formula & system & theory & remark & total electron-impact ionization cross section at 100 eV [Å²] & total electron-impact ionization cross section at 200 eV [Å²] & total electron-impact ionization cross section at 500 eV [Å²] & total electron-impact ionization cross section at 1000 eV [Å²] \\
\hline
gaseous SnCl3(OMe) & name: trichloro(methoxo)tin & binary-encounter-Bethe (BEB) theory on G0W0 levels//ωB97X-D3(BJ) & not checked against measurements & 17.1 & 13.4 & 7.74 & 4.66 \\
gaseous IrF(CO) & name: carbonylfluoroiridium & binary-encounter-Bethe (BEB) theory on G0W0 levels//ωB97X-D3(BJ) & not checked against measurements & 10.3 & 8.76 & 5.47 & 3.40 \\
gaseous NbCl5(NMe3) & name: pentachloro(trimethylamine)niobium & binary-encounter-Bethe (BEB) theory on Hartree-Fock orbitals with an ωB97M-V threshold & not checked against measurements & 27.7 & 21.9 & 12.8 & 7.73 \\
gaseous AlCl3(NHMe2) & name: trichloro(dimethylamine)aluminium & binary-encounter-Bethe (BEB) theory on G0W0 levels//ωB97X-D3(BJ) & not checked against measurements & 20.3 & 15.7 & 9.01 & 5.41 \\
gaseous LaFCl2 & name: dichlorofluorolanthanum & binary-encounter-Bethe (BEB) theory on G0W0 levels//ωB97X-D3(BJ) & not checked against measurements & 13.0 & 10.2 & 6.01 & 3.64 \\
gaseous AlMe3 & name: trimethylaluminium (TMA) & binary-encounter-Bethe (BEB) theory on G0W0 levels//ωB97X-D3(BJ) & not checked against measurements & 12.6 & 9.62 & 5.47 & 3.27 \\
gaseous GeMe3Br & name: bromotrimethylgermane & binary-encounter-Bethe (BEB) theory on G0W0 levels//ωB97X-D3(BJ) & not checked against measurements & 16.7 & 12.7 & 7.17 & 4.28 \\
gaseous AsO(OH) & name: hydroxooxoarsenic & binary-encounter-Bethe (BEB) theory on G0W0 levels//ωB97X-D3(BJ) & not checked against measurements & 6.88 & 5.70 & 3.46 & 2.12 \\